First-principles data

hexagonal ThUGa₃Al₃ [No. 187] was studied in r2SCAN meta-GGA, where its calculated density equals 7.79 g cm⁻³, its energy relative to the most stable decomposition products equals 27 meV/atom, its cohesive energy Ec equals 4.25 eV/atom and its DOS at EF equals 0.35 per eV per atom.